Within N12, Ga₃Al₂P₃As₂ in Imm2 is found to have a calculated smallest direct gap of 1.457 eV.